DFT results

r2SCAN+U+rVV10 gives Mn₂Tl₃LiBr₉ (P-3m1) a Mn-projected spin moment magnitude from a calculation with spin-orbit coupling of 4.29 μB and a total spin moment (SOC included) of 9.02 μB per formula unit.